First-principles data

According to r²SCAN, rock-salt TaC [Fm-3m] (+0.8% biaxial strain in the (110) plane) (remark: doubtful) has an electron-phonon resistivity at 300 K of 21.6 μΩ-cm. Experiment gives unstrained TaC (cubic (A1), Fm-3m) a resistivity of 25 μΩ cm.
According to GGA-PBEsol, Sc2CuO [No. 160] (remark: without LO-TO splitting) has a maximum zone-center phonon frequency (no LO-TO splitting) of 379 1/cm.